Computed values

We ran harmonic transition-state theory on optB88-vdW//rev-vdW-DF2 on H elimination from cyclo[CH<sub>2</sub>CH<sub>2</sub>CH<sub>2</sub>CHCHCH]* on Rh(100) to give chd* + H* (chd: 1,3-cyclohexadiene) (remark: the same calculation in rev-vdW-DF2 missed its lab check on barriers) and found that its lg(k<sub>fwd</sub>/s⁻¹) at 200 °C is 9.7, its lg(k<sub>fwd</sub>/s⁻¹) at 300 °C is 10.2, its lg(k<sub>fwd</sub>/s⁻¹) at 400 °C is 10.6 and its log10 of the backward rate constant in site⁻¹ s⁻¹ at 300 °C and unit coverages is 6.5.

When *O<sub>3</sub> → *O<sub>2</sub> + *O on Ir(211) predosed with oxygen to 9.1 atoms nm⁻² (1.09 nm² of surface per periodic cell) is calculated with harmonic transition-state theory on RPBE//rev-vdW-DF2 (remark: the layer rearranges into a higher form than its reference, and a lower one may exist; an adsorbed state may be short-lived; it may split as it lands; the layer has a lower arrangement that the search missed; the search may have missed a lower arrangement of the layer; no saddle, as the path falls straight to the products), the lg(k<sub>fwd</sub>/s⁻¹) at 200 °C is 10.3, the lg(k<sub>fwd</sub>/s⁻¹) at 300 °C is 10.6 and the lg(k<sub>fwd</sub>/s⁻¹) at 400 °C is 10.9.

When AlH(CH<sub>3</sub>)I* → Al(CH<sub>3</sub>)I* + H* on η2-CuAl(001) (Al/Cu-terminated, axis convention b < c < a) is calculated with harmonic transition-state theory on r2SCAN+rVV10//rev-vdW-DF2 (remark: the same calculation in rev-vdW-DF2 missed its lab check on barriers; no saddle was found on the path), the lg(k<sub>fwd</sub>/s⁻¹) at 200 °C is 6.4, the lg(k<sub>fwd</sub>/s⁻¹) at 300 °C is 7.8, the lg(k<sub>fwd</sub>/s⁻¹) at 400 °C is 8.8, the log10 of the backward rate constant in site⁻¹ s⁻¹ at 300 °C and unit coverages is 11.3 and the log10 of the reaction probability per incident gas molecule at 300 °C is 0.0.

When the reaction MoO2(acac)2* → MoO2(CH3C(O)CHC(CH2)O)(acac)* + H* on Mo(321) precovered with 16.2 B per nm² (1.67 nm² cell, acac: acetylacetonate) is calculated with harmonic transition-state theory on rev-vdW-DF2 (remark: this method missed its lab check on clean surfaces' barriers; may be too fast, as any rise to the separated fragments isn't counted), the lg(k<sub>fwd</sub>/s⁻¹) at 200 °C is 4.6, the lg(k<sub>fwd</sub>/s⁻¹) at 300 °C is 5.9, the lg(k<sub>fwd</sub>/s⁻¹) at 400 °C is 6.8 and the log10 of the reaction probability per incident gas molecule at 300 °C is 0.0.

When the reaction SiH4* → SiH3* + H* on Si-terminated CoSi2(111) precovered with 3.4 (EtCp) per nm² (1.49 nm² cell) is calculated with harmonic transition-state theory on r2SCAN+rVV10//rev-vdW-DF2 (remark: the same calculation in rev-vdW-DF2 missed its lab check on clean surfaces' barriers; the layer has a lower arrangement that the search missed; the barrier may be too high, as the path starts above the reactants' lowest state; DFT didn't follow the whole path), the lg(k<sub>fwd</sub>/s⁻¹) at 200 °C is 0.8, the lg(k<sub>fwd</sub>/s⁻¹) at 300 °C is 2.5, the lg(k<sub>fwd</sub>/s⁻¹) at 400 °C is 3.7 and the log10 of the reactive sticking coefficient at 300 °C, neglecting site blocking by the layer is -9.6.

We ran harmonic transition-state theory on optB88-vdW//rev-vdW-DF2 on the step CH<sub>3</sub>CH<sub>2</sub>I* → CH<sub>3</sub>CHI* + H* on DMBD-precovered Ru(0001) (1.3 DMBD/nm²) (1.59 nm² cell, dmbd: 2,3-dimethylbutadiene) (remark: the same calculation in rev-vdW-DF2 missed its lab check on clean surfaces' barriers; only an estimate, as no saddle converged; further bonds break past the saddle) and found that its lg(k<sub>fwd</sub>/s⁻¹) at 200 °C is -2.7, its lg(k<sub>fwd</sub>/s⁻¹) at 300 °C is 0.0 and its lg(k<sub>fwd</sub>/s⁻¹) at 400 °C is 2.0.

We ran harmonic transition-state theory on RPBE//rev-vdW-DF2 on the reaction Al(N(CH3)2)(iPr-amd)* → Al(iPr-amd)* + N(CH3)2* on Al-terminated NiAl(100) (iPr-amd: N,N'-diisopropylacetamidinate) and found that its lg(k<sub>fwd</sub>/s⁻¹) at 200 °C is 1.2, its lg(k<sub>fwd</sub>/s⁻¹) at 300 °C is 3.1, its lg(k<sub>fwd</sub>/s⁻¹) at 400 °C is 4.5 and its log10 of the backward rate constant in site⁻¹ s⁻¹ at 300 °C and unit coverages is 2.2.

When the reaction Ru(acac)2(CO)2* → Ru(acac)2(CO)* + CO* on Al-terminated RuAl(100) precovered with 4.3 C2H5 per nm² (1.61 nm² cell, acac: acetylacetonate) is calculated with harmonic transition-state theory on optB88-vdW//rev-vdW-DF2 (remark: the same calculation in rev-vdW-DF2 missed its lab check on clean surfaces' barriers; may be too fast, as any rise to the separated fragments isn't counted), the lg(k<sub>fwd</sub>/s⁻¹) at 200 °C is -10.1, the lg(k<sub>fwd</sub>/s⁻¹) at 300 °C is -6.1, the lg(k<sub>fwd</sub>/s⁻¹) at 400 °C is -3.3 and the log10 of the reactive sticking coefficient at 300 °C, neglecting site blocking by the layer is -11.4.